DFT results

wurtzite GaN in P63mc, -0.75% biaxial strain in the (0001) plane; AM05; strain energy Es 1.829 meV per atom; ⟨σ∥⟩ (tension positive) -3.294 GPa
rock-salt ScAs in Fm-3m, cubic, under biaxial strain of -2% in the (001) plane; PET-OMAD-S (machine-learned potential); strain energy Es 12.08 meV per atom; ⟨σ∥⟩ (tension positive) -5.131 GPa